Computed values

HSE run on m-hafnium(IV) oxide, S_O–F_O complex (remark: a level of F_O–S_O may be missing) finished: μ_spin(q = +3) = 0 Bohr magnetons, μ_spin(q = +1) = 0 Bohr magnetons, μ_spin(q = -1) = 0 Bohr magnetons